Within r2SCAN+rVV10, Pca2₁ ZrO₂ with 6.25% Er on cation sites, compensated by vacancies on 1.56% of O sites ((111) film with ε_xx = ε_yy = 0% in the film plane, one Zr₃₀Er₂O₆₃ SQS supercell, homogeneous reversal via space group Pbcm, O atoms traversing the cation planes) is found to have a mean travel of the anions relative to the cations of 0.718 Å and an effective charge of an anion over its travel of -2.01 e.
Within r2SCAN+rVV10, Ce-doped wurtzite Zn₀.₆₇Mg₀.₃₃O with Ce on 2.08% of cation sites and charge-compensating vacancies on 2.08% of cation sites (fully relaxed, one Zn₃₀Mg₁₆CeO₄₈ SQS, uniform switching through the layered hexagonal (P6_3/mmc) structure) is found to have a mean travel of the anions relative to the cations of 1.246 Å and an effective charge of an anion over its travel of -2.01 e.
Within r2SCAN+rVV10, wurtzite ZnO containing 25 at.% calcium relative to total cations ((0001) film, -1% biaxial strain, Zn₃₆Ca₁₂O₄₈ SQS cell, homogeneous polarization switching via the h-BN-like structure) is found to have a mean travel of the anions relative to the cations of 1.196 Å and an effective charge of an anion over its travel of -2.00 e.
Within r2SCAN+rVV10, Pca2₁ HfO₂ with 3.12% Sr on cation sites, compensated by vacancies on 1.56% of O sites ((001) film with ε_xx = ε_yy = +2% in the film plane, one Hf₃₁SrO₆₃ SQS supercell, all polar units switched together via the tetragonal phase) (remark: the tetragonal structure is no minimum here, so the path may pass by others) is found to have a mean travel of the anions relative to the cations of 0.491 Å and an effective charge of an anion over its travel of -1.86 e.
Within r2SCAN+rVV10, O-deficient orthorhombic Pca2_1 ZrO₂ with uncompensated vacancies on 3.12% of the O sites ((111) film strained 0% biaxially, Zr₃₂O₆₂ model cell, polarization reversed uniformly by way of the tetragonal structure) is found to have a mean travel of the anions relative to the cations of 0.614 Å and an effective charge of an anion over its travel of -1.98 e.
Within r2SCAN+rVV10, Pca2₁ HfO₂ with 6.25% Y on cation sites, compensated by vacancies on 1.56% of O sites (Hf₃₀Y₂O₆₃ SQS (one configuration), (001) film strained biaxially by 0%, collective polarization reversal with role reversal of polar and spacer layers) is found to have a mean travel of the anions relative to the cations of 0.536 Å and an effective charge of an anion over its travel of -1.95 e.
O-deficient orthorhombic Pca2_1 HfO₂ with uncompensated vacancies on 3.12% of the O sites ((111) film strained +2% biaxially, Hf₃₂O₆₂ model cell, polarization reversed uniformly by way of the tetragonal structure) was studied in r2SCAN+rVV10 (remark: the tetragonal structure is distorted), where its mean travel of the anions relative to the cations equals 0.561 Å and its effective charge of an anion over its travel equals -1.93 e.
Within r2SCAN+rVV10, polar orthorhombic (Pca21) HfO₂ with La on 6.25% of the cation sites and Ta on 6.25% of the cation sites ((001) film with ε_xx = ε_yy = +2% in the film plane, one Hf₂₈La₂Ta₂O₆₄ SQS supercell, homogeneous reversal via space group Pbcm, O atoms traversing the cation planes) is found to have a mean travel of the anions relative to the cations of 0.747 Å and an effective charge of an anion over its travel of -2.09 e.